Task: estimate the HSE06+D3 result for lithium manganese telluride (Li₄MnTe₃) (#164).
Answer: E_form -1.06 eV/atom

Q: What does r2SCAN+rVV10 give for Mg2VSe4F (P-1)?
A: The net spin moment is 0.00 μB/atom.

Task: estimate the r²SCAN result for strontium tantalum phosphide (Sr₄TaP) (#164) (remark: the magnetic order is undecided).
Answer: net spin moment 0.01 μB/atom

Q: What does r²SCAN give for NaAg(NO₃)F (#19)?
A: The bulk modulus K is 25 GPa.

Task: estimate the r2SCAN+rVV10 result for RuPS₃ (#12).
Answer: atomic volume 18.2 Å³/atom

Task: estimate the r2SCAN+rVV10 result for iron lead antimonide (FePb₂Sb) (#12).
Answer: ρ_calc 9.05 g/cm³, E_compound − E_competing phases 68 meV/atom, cohesive energy 3.44 eV/atom and density of states at the Fermi energy 0.41 per eV per atom

Task: estimate the r2SCAN+rVV10 result for Mg₅Se₃S₂ (#5).
Answer: ρ_calc 2.86 g/cm³, E_compound − E_competing phases 41 meV/atom and cohesive energy 3.86 eV/atom

Task: estimate the HSE06 result for tungsten oxide (W₃O₅) (#58).
Answer: calculated energy gap 0.83 eV

Task: estimate the HSE06 result for barium yttrium nickel oxide (BaYNiO₄) (#62).
Answer: atomic volume 13.1 Å³/atom

Q: What does r²SCAN give for ScTi₄Mn₂ intermetallic (#139)?
A: The calculated energy gap is 0.00 eV.

Q: What does r2SCAN+rVV10 give for Cu2WSe4 (I-42m)?
A: The E_form is -0.36 eV/atom.

Q: What does r²SCAN give for aluminum titanium nitride (AlTi₃N₅) (#2)?
A: The atomic volume is 10.4 Å³/atom.

Task: estimate the r2SCAN+rVV10 result for magnesium mercury zinc telluride (MgHgZn₂Te₄) (#121).
Answer: atomic volume 30.9 Å³/atom

Task: estimate the r2SCAN+U+rVV10 result for rubidium manganese iodide (Rb₇Mn₂I₁₁) (#9).
Answer: atomic volume 46.5 Å³/atom

Q: What does r2SCAN+U give for strontium zinc nickel oxide (SrZnNiO₃) (#59)?
A: The highest magnetic moment on any atom is 1.62 μB, the net magnetization is 0.00 T and the energetic preference for ferromagnetism over the lowest-lying alternative ordering is -53.1 meV per magnetic atom.

Task: estimate the r²SCAN result for zirconium ruthenium oxide (ZrRuO₄) (#141).
Answer: ρ_calc 6.98 g/cm³, E_compound − E_competing phases 212 meV/atom and cohesive energy 6.15 eV/atom